Simulation summary

ωB97M-V/SMD//B3LYP-D4 with 12 explicit outer waters run on the aqueous half-reaction [WOF2(OH)2]⁻ + H2O + e⁻ ⇌ [WF2(OH)4]²⁻ (remark: the method's mean absolute error on like measurements is 0.19 V) finished: standard electrode potential relative to the standard hydrogen electrode (SHE) = -1.13 V
ωB97M-V/SMD//B3LYP-D4 run on aqueous cleavage of the Si-N bond of SiCl(OH)2-NHSiH3 (a cluster model of nitride with leftover Cl) by HF2⁻ with NH4⁺, reactants plus 3 explicit H2O, preformed etchant complex conc. 1 M, associative mechanism (remark: this method missed its lab check; ωB97M-V's Si-N barriers are far below those from measured etch rates) finished: largest free energy barrier at 25 °C measured from the reactants or any preceding minimum = 38.6 kJ mol⁻¹, log10 of the reaction rate per bond in 1/s from the Eyring equation at 25 °C with the preassociated etchant complex at 1 M = 6.0
r2SCAN+rVV10 run on ferroelectric orthorhombic (Pca2_1) ZrO2 with 3.12% uncompensated oxygen vacancies (per O site), (001) film strained 0% biaxially, Zr32O62 model cell, uniform switching in which each polar layer turns spacer and each spacer turns polar finished: anion switching displacement relative to the cations (mean) = 0.586 angstrom, average effective charge carried by an anion during switching = -2.04 e
harmonic transition-state theory on optB88-vdW//rev-vdW-DF2 run on AlCl3* → AlCl2* + Cl* on Co-precovered Al/Co-terminated CoAl(110) (17.6 Co/nm²), A = 0.91 nm² (remark: the same calculation in rev-vdW-DF2 missed its lab check on clean surfaces' barriers; no saddle was found on the path; may be too fast, as any rise to the separated fragments isn't counted; further bonds break past the saddle) finished: log10 of the reactive sticking probability at 300 °C = 0.0
binary-encounter-Bethe (BEB) theory on G0W0 levels//ωB97X-D3(BJ) run on gaseous ZnMe(OMe), name: methoxo(methyl)zinc (remark: not checked against measurements) finished: total electron ionization cross section at 70 eV = 10.9 Å², total electron ionization cross section at 100 eV = 11.0 Å², total electron ionization cross section at 200 eV = 9.37 Å², total electron ionization cross section at 500 eV = 6.01 Å², total electron ionization cross section at 1000 eV = 3.82 Å²
hybrid DFT (HSE06) run on zinc blende SiGe, Au dopant on a Si site, ordered compound, not a random alloy, M_tot(q = +1) = 2 μB, M_tot(q = 0) = 1 μB (remark: the spin is unsure; a lower electronic state was found; such values missed their lab check) finished: relaxation energy in charge state +1, from the equilibrium geometry of charge state 0 = 0.12 eV, Huang–Rhys S of the final charge state +1 after a vertical transition at the geometry of charge state 0 = 8.3, effective phonon energy at charge +1, +1/0 configuration coordinate = 14 meV, relaxation energy in charge state 0, from the equilibrium geometry of charge state +1 = 0.12 eV, Huang–Rhys S of the final charge state 0 after a vertical transition at the geometry of charge state +1 = 8.3, effective phonon energy at charge 0, +1/0 configuration coordinate = 14 meV
harmonic transition-state theory on rev-vdW-DF2 run on MoO2Br2* + SiCl3* → MoO2Br* + SiBrCl3* on Mo5Si3(110) (Si termination) (remark: this method missed its lab check on barriers; only an estimate, as no saddle converged) finished: log10 of the forward rate constant in s⁻¹ at 200 °C, per site at unit coverages = -1.2, log10 of the forward rate constant in s⁻¹ at 300 °C, per site at unit coverages = 1.4, log10 of the forward rate constant in s⁻¹ at 400 °C, per site at unit coverages = 3.3, log10 of the reverse rate coefficient in s⁻¹ per surface site at 300 °C, for unit coverages of the reacting species = 9.6
r2SCAN on a learned potential's geometries run on additional N atom in a-Ta50Si20N30, results from individual cells averaged (remark: exchange with the host's own atoms wasn't searched, and may be easier; a learned potential made the glass) finished: mean hop length along the easiest endless path = 1.5 angstrom
DFT (r2SCAN) run on Mo substituting for Al at the Σ3 (111)[1-10] symmetric tilt grain boundary in CsCl-type RhAl, one solute atom per 0.61 nm² (remark: not checked against measurements) finished: lowest segregation energy, referenced to a substitutional site in bulk RhAl (negative values favour segregation) = -0.27 eV
B3LYP-D4/C-PCM with no outer waters run on uncharged aqueous species [TeF3(OH)], sawhorse geometry, spin singlet finished: shortest bonded Te–F distance = 1.935 angstrom, Te–F bond length (max) = 2.017 angstrom, Te–O distance to the hydroxido ligand = 1.929 angstrom
DFT (r2SCAN) run on AlInSe2Te monolayer of the α-In2Se3 structure type, stacked Se-Al-Te-In-Se upward from the bottom, the polar form is the one with its fourfold metal below, in a form with sixfold metals and the middle anion off-centre, on its own relaxed lattice (remark: not checked against measurements) finished: energy relative to the polar phase = -2.38 meV per 5-atom cell
ωB97M-V/SMD//B3LYP-D4 run on the aqueous oxidation of the Al-N bond of Al(OH)2(H2O)-NH2 (a cluster model of AlN) by H2O2, 3 further explicit waters, etchant at 1 mol/L, multistep oxidation (remark: this method missed its lab check; includes the metal's uptake of water; the metal may hold too few waters) finished: electronic energy of the reactant complex relative to the isolated reactants = -67.6 kJ mol⁻¹, electronic energy of TS1 (Al–O bond formation and 2 H transfers) relative to the separated reactants = 9.5 kJ mol⁻¹, Eel(intermediate) − Eel(separated reactants) with the bond intact and a new non-H2O ligand on the metal = -54.8 kJ mol⁻¹, E_elec(PC) rel. to isolated reactants = -154.6 kJ mol⁻¹
DD-r2SCAN run on wurtzite ZnO, oxygen–zinc divacancy, total spin moment of 1 μB in the +1 charge state and 0 μB in the 0 charge state (remark: such values missed their lab check) finished: relaxation energy in charge state +1, from the equilibrium geometry of charge state 0 = 0.74 eV, Huang–Rhys S of the final charge state +1 after a vertical transition at the geometry of charge state 0 = 24, effective phonon energy at charge +1, +1/0 configuration coordinate = 25 meV, relaxation energy in charge state 0, from the equilibrium geometry of charge state +1 = 0.98 eV, Huang–Rhys S of the final charge state 0 after a vertical transition at the geometry of charge state +1 = 28, effective phonon energy at charge 0, +1/0 configuration coordinate = 31 meV
r2SCAN+rVV10 run on F-covered Ag(111) at a coverage of 10.4 F atoms/nm², starting from the clean surface, removal of one surface atom as Ag(g), cell area 0.86 nm² (remark: not checked against measurements; a rebuilt layer, which a real surface needn't reach; an upper bound) finished: ΔE_rem (minimum over sites found, any ligands supplied by the surface) = 3.44 eV
hybrid DFT (HSE06) run on an As vacancy with added O near the interface of Al2O3 on Ga-terminated GaAs(001), 1.7 Å into the GaAs from interface 1, the upper cation-terminated (001) face of GaAs against Al2O3 (remark: one site in one model) finished: M_tot (spin) for charge state 0 = 1 μ_B, shortest bond distance from the O atom, to a neighbouring Ga, charge state 0 = 1.981 angstrom, IAO atomic charge of O for the defect in charge state 0 = -0.73 e, max. Hirshfeld spin per atom (Ga, q = 0) = 0.48 μ_B
hybrid DFT (HSE06) run on rutile TiO2 [P42/mnm], Fe dopant on a Ti site (remark: this method missed its lab check on levels) finished: emission FWHM at 300 K for hole capture in charge state -2 = 0.63 eV